## TiNbSi [Pnma]
r²SCAN results
elastic constant (C11): 246 GPa
elastic constant (C12): 135 GPa
elastic constant (C13): 83.9 GPa
elastic constant (C22): 227 GPa
elastic constant (C23): 109 GPa
elastic constant (C33): 327 GPa

## Hf3TiZn8 [P3m1]
r²SCAN results
elastic constant (C11): 224 GPa
elastic constant (C12): 71.9 GPa
elastic constant (C13): 67.3 GPa
elastic constant (C33): 232 GPa
elastic constant (C44): 77.4 GPa
elastic constant (C14): 2.2 GPa